First-principles data

PBE0 gives Cl on O's site next to Zr on Al's site in α-Al2O3 in R-3c (remark: Cl_O–Zr_Al(-1) has rearranged away from the named sites; the host may rearrange around Cl_O–Zr_Al(-1)) a (0/-) acceptor level above the valence band of 7.74 eV.

HSE predicts that a Bi vacancy in monoclinic Bi2MgS4 in C2/m (4i site at (0.35, 0, 0.14)) has a (+/-) transition level above the valence band of 0.92 eV, a (+/-) transition level below the conduction band of 1.41 eV, a (-/3-) transition level above the valence band of 1.07 eV and a (-/3-) transition level below the conduction band of 1.26 eV.

r2SCAN+rVV10 with HSE06 band edges gives Rb vacancy in Rb2TbScTe4 in P2/m (site 1a at 0 0 0) (remark: further charges may be stable) an unpaired-spin count for q = 0 of 1 and an unpaired-spin count for q = -1 of 0.00.

r2SCAN+rVV10 with HSE06 band edges gives interstitial Se in HgCd3Se4 in P-43m (in the growth that favours it most) a formation energy in the +3 charge state with the Fermi level at the valence band maximum of 1.36 eV, a formation energy in the +2 charge state with the Fermi level at the valence band maximum of 0.96 eV, a formation energy in the +1 charge state with the Fermi level at the valence band maximum of 1.20 eV and a formation energy in the 0 charge state with the Fermi level at the valence band maximum of 1.51 eV.

HSE predicts that the (101) surface of SrSc2O4 in Pnma (ending in O over ScO, half a plane of O and SrO, from the bulk band edges) has a conduction band minimum below the vacuum level of 2.19 eV.

r2SCAN with HSE06 band edges predicts that substitutional Zr on the La site in H-type La2Si2O7 (2i site at (0.24, 0.72, 0.35), under the growth conditions most favorable for the defect) (remark: further charges may be stable) has a formation energy for EF in the middle of the band gap of 0.62 eV.

r²SCAN gives the (101) surface of MnAlSi in I4mm (ending in Al over Mn, from the bulk band edges) a conduction band minimum below the vacuum level of 3.61 eV.

r2SCAN with HSE06 band edges gives substitutional La on the Ba site in orthorhombic Ba2In2O5 (remark: further charges may be stable) a (+/0) donor level above the valence band of 2.17 eV and a (+/0) donor level below the conduction band of 0.02 eV.

DD-RSH-CAM gives a H interstitial defect in monoclinic Lu2SiO5 in P2_1/c a (+/-) transition level above the valence band of 5.45 eV and a (+/-) transition level below the conduction band of 2.55 eV.

r²SCAN gives a (0001)-oriented hexagonal LaCuIn surface in P-62m (La3Cu-terminated, with Cu2In3 beneath) an E_vac − EF of 2.75 eV.

r²SCAN predicts that a (100)-oriented orthorhombic HoCo2In surface in Pmma (terminated by a half layer of Co, with HoCoIn beneath) has a shift of the outer Co atoms toward the vacuum, relative to the slab midplane of -0.19 Å.

HSE gives substitutional S on the P site paired with substitutional Cd on the In site in zinc-blende InP in F-43m (remark: shallow levels aren't counted) a lowest-energy charge state throughout the bandgap of 0 e.

r2SCAN+rVV10 with HSE06 band edges predicts that a Cd vacancy in cubic HgCd3Te4 in P-43m (in the growth regime where the defect forms most readily) (remark: further charges may be stable) has a formation energy in the +4 charge state with the Fermi level at the valence band maximum of 2.31 eV, a formation energy in the +3 charge state with the Fermi level at the valence band maximum of 1.88 eV, a formation energy in the +2 charge state with the Fermi level at the valence band maximum of 1.63 eV, a formation energy in the 0 charge state with the Fermi level at the valence band maximum of 1.54 eV and a formation energy in the -2 charge state with the Fermi level at the valence band maximum of 2.25 eV.

r2SCAN+rVV10 predicts that a (100)-oriented α-As2Te3 surface in C2/m (Te-terminated, with As beneath, from the bulk band edges) has an ionization potential of 4.83 eV.

r²SCAN predicts that the (001) surface of TaCo2B in P21/c (ending in Ta over B) has a local magnetic moment of the topmost Co atoms of 1.41 μ_B.

r2SCAN+rVV10 predicts that monoclinic C4H8ClCuOS in P2_1/c has an area-normalized exfoliation energy of 15.3 meV/Å^2, an energy of exfoliation of 17 meV/atom, an ionisation energy of the monolayer of 5.12 eV, a monolayer electron affinity of 1.65 eV and a monolayer thickness excluding van der Waals radii of 9.02 Å.

r²SCAN predicts that a (100)-oriented tetragonal Sc3Hf2Si4 surface in P4_12_12 (terminated by 2 Si, with Sc beneath) has a surface energy σ of 1.84 J m⁻².

r2SCAN on a learned potential's paths gives migration of the O vacancy in β-ZnMoO4 (ion charge: -2, path: the easiest that leads in all three directions) a migration barrier Em for 3D percolation of 2.14 eV.

HSE predicts that the (112) surface of Cu4HfTe4 in I-42m (ending in Cu over 2 Cu, Cu and 3 Te, from the bulk band edges) has an ionization potential of 5.47 eV.

PBE0 gives a H interstitial defect paired with a La vacancy in hexagonal La2O3 in P-3m1 a complex binding energy (V_La′′′ + H_i^{•} → (V_La-H_i)′′, energy cost of separating the pair) of 1.40 eV and a complex binding energy (V_La′′′ + H_i′ → (V_La-H_i)′′′′, energy cost of separating the pair) of -0.18 eV.

r2SCAN with HSE06 band edges predicts that substitutional N on the O site in triclinic Cs3LiTi7O16 in P1 (crystallographic site 1a located at 0.45, 0.33, 0.58) (remark: further charges may be stable) has an unpaired-spin count for q = +3 of 0.00, an unpaired-spin count for q = +2 of 1 and an unpaired-spin count for q = -1 of 0.00.

r2SCAN with HSE06 band edges gives Ge vacancy in monoclinic Cu2GeS3 in Cc a (2-/3-) triple acceptor level above the valence band of 0.97 eV and a (2-/3-) triple acceptor level below the conduction band of 0.23 eV.

HSE gives substitutional Zr on the Si site paired with substitutional Ga on the Si site in α-quartz SiO2 a complex binding energy (Ga_Si^{×} + Zr_Si^{×} → (Ga_Si-Zr_Si)^{×}, energy cost of separating the pair) of 0.14 eV and a complex binding energy (Ga_Si′ + Zr_Si^{×} → (Ga_Si-Zr_Si)′, energy cost of separating the pair) of -0.13 eV.

HSE gives Mg vacancy in high-temperature clinoenstatite (MgSiO3) in C2/c (site 4e at 0 0.74 0.25) a (-/2-) double acceptor level above the valence band of 1.78 eV and a (-/2-) double acceptor level below the conduction band of 4.81 eV.

r²SCAN predicts that monoclinic Sr3CuPtO6 in C2/c has a formation energy per atom of -2.09 eV/atom.

r²SCAN gives a (21-34)-oriented rhombohedral Y6RuO12 surface in R-3 (terminated by 2 O, with Y2O beneath) a local magnetic moment of the topmost Ru atoms of 0.70 μ_B.

r2SCAN with HSE06 band edges predicts that substitutional Cl on the O site in orthorhombic CaPt3O6 in Cmmm (8p position with fractional coordinates 0.21, 0.37, 0) (remark: further charges may be stable) has an unpaired-spin count for q = +1 of 0.00 and an unpaired-spin count for q = 0 of 1.

r²SCAN gives monoclinic Pb2NbO2(SeO3)2Cl in P2_1 an E_hull of 0.0 meV/atom, an energy of cohesion of 4.51 eV/atom, a volumetric mass density of 5.86 g/cc and an E_form (SOC) of -1.522 eV/atom. Experimentally, Pb2NbO2(SeO3)2Cl (monoclinic) has a density of 5.992 g/cm³ (calculated from X-ray cell).

r²SCAN gives a small electron polaron in orthorhombic CsBF4 in Pnma (remark: no self-trapped carrier was found) an EST of 0.00 eV.

r²SCAN predicts that a (110)-oriented cubic MnV4Se8 surface in F-43m (terminated by Se (out of VSe), with a half layer of Se, V (out of VSe) and MnV2Se4 beneath) has a local magnetic moment of the topmost V atoms of 0.90 μ_B and a local magnetic moment of the topmost Mn atoms of 4.21 μ_B.

r²SCAN predicts that the (100) surface of rutile VO2 in P42/mnm (ending in O over V) has a local magnetic moment of the topmost V atoms of 0.48 μ_B.

r2SCAN with HSE06 band edges predicts that BaLa2PtO5 in P4/mbm (remark: only lower bounds) has a p-type pinning energy E_pin(p) − E_VBM of 0.10 eV and a depth of the n-type pinning level below EC of 1.72 eV.